Calculated properties

* monoclinic HfO2 [P21/c], Lu_{Hf}–C_{O} pair, charge 0, at a 3-fold site of O, C1 symmetry, atom: the defect's C, with 1 O and 2 Hf as neighbours: r2SCAN meta-GGA on-site force constant (stiffest axis, with all other atoms held) 28.2 eV/Å², on-site force constant (middle axis, with all other atoms held) 13.6 eV/Å², on-site force constant (softest axis, with all other atoms held) 6.06 eV/Å²
* the reaction CO* → C* + O* on Mo(110): optB88-vdW//rev-vdW-DF2 (remark: not checked against measurements) reaction energy (each species adsorbed separately) -1.71 eV
* θ-Al2O3 [C2/m], N on O's site, charge 0, spin 1/2, on the O site with 3 Al at a mean 1.79 Å, about Cs symmetry, nucleus: Al with 5 O at 1.88 to 2.02 Å and 1 N at 1.91 Å, 1.91 Å from the atom with the most spin: PBEsol on HSE06 geometries (remark: the isotropic part lacks core polarization) isotropic ²⁷Al hyperfine coupling a -26.7 MHz, axial ²⁷Al hyperfine coupling b (A∥ = a + 2b) 0.81 MHz
* orthorhombic antipolar Hf0.5Zr0.5O2 (space group No. 61, Pbca) containing magnesium on 3.12% of its cation sites and charge-balancing oxygen vacancies on 1.56% of its O sites, clamped to the polar phase's (001) plane at -3% biaxial strain, in its own lowest orientation, one quasi-random Zr16Hf15MgO63 cell: r2SCAN+rVV10 effective coordination number of O 3.4, mean bond length of O 2.128 Å
* sinoite (Si2N2O), Cu_{Si} center, in its lowest form at each charge: HSE06 hybrid DFT (remark: the supercell may bias an open shell's anisotropy; not checked against measurements) transition level above the valence band top at a hydrostatic volume change of -1.5% (-1/-2) 2.657 eV, transition level above the valence band top at a hydrostatic volume change of +1.5% (-1/-2) 2.511 eV, transition level above the valence band top at -2% biaxial strain in the (001) plane (-1/-2) 2.796 eV, transition level above the valence band top at +2% biaxial strain in the (001) plane (-1/-2) 2.447 eV, transition level above the valence band top at -1% strain under uniaxial stress along [100] (-1/-2) 2.605 eV, transition level above the valence band top at +1% strain under uniaxial stress along [100] (-1/-2) 2.560 eV
* isolated neutral Kr–Pt atom pair, lowest electronic state found, the interaction energy over the bare nuclei's repulsion: scalar-relativistic r2SCAN (remark: not checked against measurements; lacks spin-orbit coupling, which matters here) screening function (1.8 Å apart) 0.000210, screening function (2 Å apart) 6.08e-05, screening function (2.2 Å apart) 8.41e-06, screening function (2.4 Å apart) 5.3e-07, screening function (2.6 Å apart) 2.14e-06
* Cu (111), bare, reaction C4H9S* + H2 → BuSH + H* at a full inhibitor layer of butanethiol (bound by BuSH → C4H9S* + ½ H2; 6.1 per nm²), 1.48 nm² cell, gas at 10 Pa: transition-state theory on rev-vdW-DF2//r2SCAN+rVV10 (remark: r2SCAN+rVV10 missed its lab check on layers' densities and losses; a higher saddle may lie on the way) log10 of the net rate per site in s⁻¹, ignoring competing reactions (150 °C) -10.4, log10 of the net rate per site in s⁻¹, ignoring competing reactions (250 °C) -7.8, log10 of the net rate per site in s⁻¹, ignoring competing reactions (350 °C) -6.0, log10 of the net rate per site in s⁻¹, ignoring competing reactions (450 °C) -4.8
* Si-I, Au_{i} center, charge 0, spin 1/2, about Td symmetry, nucleus: Si with 4 Si at 2.36 Å, 7.08 Å from the atom with the most spin, mean of 4 alike: DD-PBE0 on HSE06 geometries (remark: this charge is never the stable one; probably depends on the cell's size; rough, as it's sensitive to the k-mesh; the isotropic part lacks core polarization) isotropic ²⁹Si hyperfine coupling a -4.89 MHz, axial ²⁹Si hyperfine coupling b (A∥ = a + 2b) -0.02 MHz
* adsorbed NH on the (111) surface of nickel, 0.85 nm² cell: r2SCAN+rVV10//rev-vdW-DF2 (remark: not checked against measurements) mean formation energy per adsorbate (1.2 per nm², against NH3(g) and H2(g)) -0.22 eV, mean formation energy per adsorbate (4.7 per nm², against NH3(g) and H2(g)) -0.28 eV, mean formation energy per adsorbate (9.4 per nm², against NH3(g) and H2(g)) 0.04 eV
* hydroxylated β-Ga2O3(010), with 5.8 terminal OH and 5.8 bridging OH per nm², reaction O-H* + SnMe4 → O-SnMe3* + CH4 (first ligand exchange), 1.37 nm² cell: transition-state theory on rev-vdW-DF2//r2SCAN+rVV10 (remark: r2SCAN+rVV10 missed its lab check on barriers) log10 of the rate constant of crossing the barrier in s⁻¹ (from the adsorbed state, 100 °C) -4.2, log10 of the rate constant of crossing the barrier in s⁻¹ (from the adsorbed state, 200 °C) -0.7, log10 of the rate constant of crossing the barrier in s⁻¹ (from the adsorbed state, 300 °C) 1.6, log10 of the rate constant of crossing the barrier in s⁻¹ (from the adsorbed state, 400 °C) 3.2
* the reaction CF* → C* + F* on Ru(0001): r2SCAN+rVV10//rev-vdW-DF2 (remark: not checked against measurements) reaction energy (each species adsorbed separately) -0.53 eV
* cyclo[CCHCHCHCH] adsorbed on Al/Sc-terminated Al3Sc(111): rev-vdW-DF2 net Bader charge on the adsorbate -1.41 e, work function change on adsorption (one adsorbate per 1.16 nm²) -0.24 eV, highest harmonic wavenumber of the adsorbate 3132 cm-1
* layered hexagonal (held flat) Al0.75Sc0.25N with B on 8.33% of the cation sites, clamped to the wurtzite phase's (0001) plane at +2% biaxial strain, one quasi-random Al32Sc12B4N48 cell: HSE06 on r2SCAN+rVV10 geometries (remark: not checked against measurements) highest filled level relative to the wurtzite film's (aligned at the anions) 0.32 eV, lowest empty level relative to the wurtzite film's (aligned at the anions) -0.02 eV
* amorphous SiO2 with 4.1 OH per nm², reaction Ru(tmm)(CO)3 → Ru(tmm)(CO)2* + CO (Ru(tmm)(CO)3 = tricarbonyl(trimethylenemethane)ruthenium) at a full inhibitor layer of acetic acid (bound by AcOH + OH* → C2H3O2* + H2O; 3.4 per nm²), less one molecule per cell,, 1.45 nm² cell: ωB97M-V//r2SCAN+rVV10 (remark: not checked against measurements; one patch of a glass that a learned potential made; the slab has a lower form) transition-state energy (relative to the separated reactants) 0.99 eV, activation barrier (from the adsorbed state) 1.68 eV, shift of the transition-state energy by the inhibitor (inhibited less uninhibited surface, each at its best site) 0.15 eV, reaction energy (from the separated reactants to the adsorbed products) 0.67 eV, reaction energy (from the separated reactants to the separated products) 0.96 eV
* O-vacancy defect in a-In-Ga-Zn-O of metal composition In:Ga:Zn = 3:1:2 (atomic), mean over samples, Fermi level at the conduction band minimum, against ½O2: DD-PBE0 (remark: a learned potential made the glass; not checked against measurements) formation energy at the most stable site (charge +2) 2.19 eV, formation energy at the most stable site (charge 0) 2.37 eV
* Ta2Se3 [P21/m], r2SCAN structure, axes b < a < c: DFT (PBEsol) mean Fermi velocity 3.06 ×10⁵ m/s
* dissociative electron attachment to gas-phase GaH(OH)2 yielding Ga(OH)2⁻ + H: B2GP-PLYP-D3(BJ)//ωB97X-D3(BJ) (remark: not checked against measurements) thermochemical threshold energy at 0 K 1.30 eV
* Si dangling bond with two Si and one O back bonds near the interface of Si(001) with a Hf0.5Zr0.5O2/SiO2 stack, 0.5 Å into the Si from interface 4, the lower (001) face of Si against SiO2, total charge 0, reaction: Si• + H2 → Si-H + H: HSE06 hybrid DFT (remark: one path at one site in one model; the released atom ends up bonded, not free; this method missed its lab check) energy of the initial state relative to the neutral dangling bond alone and H2 in the gas -0.11 eV, energy of the transition state relative to the neutral dangling bond alone and H2 in the gas 0.93 eV, energy of the final state relative to the neutral dangling bond alone and H2 in the gas -0.49 eV, reaction energy from separated reactants to separated products 0.89 eV
* 4H-SiC, Ni_{Si} center, 4H polytype, charge -2, spin 1, on the hexagonal site of Si, about C3v symmetry, nucleus: Ni with 4 C at 2.01 to 2.03 Å, part of the defect and with the most spin: DD-PBE0 on HSE06 geometries (remark: transition-metal guests' couplings missed their lab check; the orbital term is left out, and may be large) axial ⁶¹Ni hyperfine coupling b (A∥ = a + 2b) 18.9 MHz
* transition state of the gas-phase oxidative addition WCp2 + SiH4 → WH(SiH3)Cp2, triplet path: ωB97X-D3(BJ) magnitude of the imaginary frequency 111 cm-1, total Hirshfeld charge on the first reactant's atoms 0.18 e, net spin population on the first reactant's atoms 1.80
* hydrolytic Si–N scission mediated by aqueous H3PO4 in a Si(NHSiH3)2(NH2)-NHSiH3 cluster representing silicon nitride, 3 further explicit waters, etchant at 1 mol/L, associative path: PBE0-D3(BJ)/SMD//B3LYP-D4 (remark: this method missed its lab check; probably overstates the barrier, as another protonated group would leave first; another path, with a much lower barrier, may be taken instead; ωB97M-V's Si-N barriers are far below those from measured etch rates) Gibbs energy barrier at 25 °C (largest rise from the reactants or any minimum reached first, even off the path) 55.5 kJ/mol, log10 of the Eyring rate per bond in s⁻¹ (25 °C, 1 mol/L of etchant) 3.1
* isolated Ru atom on free-standing monolayer h-BN with a 55-77 Stone-Wales defect, at the transition state for passing through: r2SCAN+rVV10 (remark: the atom heals the defect) deformation energy of the sheet 6.70 eV
* dissociation of an isolated HO2 molecule into O2 and H⁻ upon capture of a free electron, parent molecule: hydroperoxyl radical: ωB97M-V//ωB97X-D3(BJ) (remark: not checked against measurements) thermochemical threshold energy at 0 K 1.29 eV
* the gas-phase dissociative ionization e⁻ + GeF2(NH2) → GeF2⁺ + NH2 + 2 e⁻: CCSD(T)//ωB97X-D3(BJ) (remark: not checked against measurements) thermochemical threshold energy at 0 K 12.94 eV
* a-InGaZnO4 obtained at a quenching rate of 3 K ps⁻¹, O atom (bonded to 2 In, 1 Ga and 1 Zn; 2.44 Å from the defect) at interstitial H (charge -1; as H on metal; nearest metals Zn at 1.6 Å, Zn at 1.7 Å, Ga at 2.7 Å, In at 2.9 Å and In at 3.3 Å): r2SCAN meta-GGA (remark: not checked against measurements; a learned potential made the glass; usually not the lowest form at this charge; without the cell's charged background, about 0.2 eV higher per unit of positive charge; with the core hole its sign may differ) initial-state O 1s binding-energy shift (relative to its element's mean in the defect-free film) 0.00 eV, initial-state O 1s binding-energy shift (relative to the same atom without the defect) -0.43 eV
* In-Ga-Zn oxide (amorphous, 1:1:4 metal atomic ratio), Ga atom (bonded to 4 O; to 5 O without the defect; 3.43 Å from the defect) at an O vacancy holding one H (charge -1; as H on metal; the missing O was bonded to 1 Ga and 3 Zn; nearest metals Ga at 1.7 Å, Zn at 2.0 Å, Zn at 2.5 Å, Zn at 2.6 Å and Zn at 3.3 Å): LAK on r2SCAN geometries (remark: such values missed their lab check; a learned potential made the glass; it may ionize in a larger cell; metals trap two of the electrons, and in HSE06 such forms are almost never as stable as charge +1; includes a lasting rearrangement of the glass) quadrupole coupling C_Q of ⁷¹Ga -21.3 MHz
* gaseous YCl2Br⁺, doublet, cation of: bromodichloroyttrium: ωB97X-D3(BJ) Hirshfeld charge on the Y atom 1.07 e, least positive Hirshfeld charge on one Cl atom -0.17 e, most positive Hirshfeld charge on one Cl atom -0.04 e, Hirshfeld charge on the Br atom 0.14 e, Hirshfeld spin population on the Y atom 0.01, lowest Hirshfeld spin population on one Cl atom 0.00
* β-Si3N4(0001) with 6.0 × 10¹⁴ cm⁻² OH and 6.0 × 10¹⁴ cm⁻² NH, MoCl5 adsorbed, 1.50 nm² cell, gas at 10 Pa: transition-state theory on rev-vdW-DF2//r2SCAN+rVV10 (remark: not checked against measurements; includes a surface proton's move; the slab has a lower form) log10 of the equilibrium fractional coverage by the intact molecule, ignoring reactions (250 °C) -1.7
* interstitial H in non-crystalline In-Ga oxide of metal ratio In:Ga = 3:1: HSE06 (relaxed in HSE06) (remark: a learned potential made the glass; not checked against measurements; the RPA puts such levels lower in energy; some of its traps are shallow in r2SCAN, and may ionise in a larger cell) standard deviation over sites of the transition level (+1/-1) 0.22 eV, standard deviation over sites of the transition level (+1/-1, after any downhill hop at each charge) 0.19 eV, standard deviation over sites of the transition level (+1/-1, counting only the hydride at -1) 0.20 eV
* 1.0×10²¹ cm⁻³ Sb-doped SiC (polytype 4H, P63mc, Si-site dopant fraction 2.08%), periodic array of neutral dopants, site beside 4 C (hexagonal), at the undoped r2SCAN lattice, site symmetry 3m, no spin-orbit coupling: r2SCAN meta-GGA (remark: the same calculation in HSE06 missed its lab check; another form is close in energy, and other methods may prefer it) optical effective mass along c (undoped host with as many electrons in rigid bands) 0.613 m_e, optical effective mass perpendicular to c (undoped host with as many electrons in rigid bands) 0.374 m_e
* hexagonal La2O3 [P-3m1], Vac_{O} center, on the O site with 6 La neighbours at a mean 2.73 Å, net spin 0 μB at charge +2 and 1 μB at charge +1, in a metastable form at charge +2: HISS (remark: such values missed their lab check) vertical emission energy if radiative (electron capture at charge +2) 1.24 eV, vertical photoionization energy (electron release from charge +1) 3.21 eV
* amorphous Ga-Zn mixed oxide with a molar Ga-to-Zn ratio of 5:1, Ga atom (bonded to 5 O and 1 H; to 4 O without the defect; 1.70 Å from the defect) at an O vacancy holding one H (charge -1; as H on metal; the missing O was bonded to 3 Ga; nearest metals Ga at 1.3 Å, Ga at 2.0 Å, Ga at 2.4 Å, Ga at 3.0 Å and Ga at 3.5 Å): HSE06 on r2SCAN geometries (remark: such values missed their lab check; a learned potential made the glass; metals trap two of the electrons, and in HSE06 such forms are almost never as stable as charge +1) quadrupole coupling C_Q of ⁷¹Ga -23.4 MHz